Computed values

At the AM05 level, ordered Ga0.75Al0.25P0.25As0.75 (P3m1) (biaxial ε∥ = +2%, (0001) plane) shows a volume of 23 A^3/atom. At the PET-OMat-S (machine-learned potential) level, PtPdIn (C2/m) shows a volume of 17 A^3/atom. At the SCAN+rVV10 level, Mg2NiAu (Fm-3m) shows a volume of 15 A^3/atom. At the vdW-DF3-opt2 level, ordered Ge0.5Si2.5C (Amm2) (pressurized to 1.5 GPa) shows a volume of 15 A^3/atom. According to DFT (r2SCAN), Ir2Si (Fm-3m) has a volume of 15 A^3/atom. According to vdW-DF3-opt1, CsLaTe2 (R3m) has a volume of 42 A^3/atom. At the SevenNet-0 (machine-learned potential) level, Hf2VAu (P4/mmm) shows a volume of 19 A^3/atom. According to DFT-PBEsol, CuPt-ordered In0.5Al0.5P (R3m) (pressurized to 1 GPa) has a volume of 22 A^3/atom. At the r2SCAN+rVV10 level, LaAl2Si2 (P-3m1) (biaxial ε∥ = +1%, (0001) plane) shows a volume of 22 A^3/atom. At the BEEF-vdW level, NaAg3Sr2S4 (Cm) shows a volume of 24 A^3/atom. At the N12 level, B2NP (P3m1) (biaxial ε∥ = +1%, (10-10) plane) shows a volume of 9 A^3/atom. At the DFT (LDA) level, LiCu2VS4 (P-42m) shows a volume of 20 A^3/atom.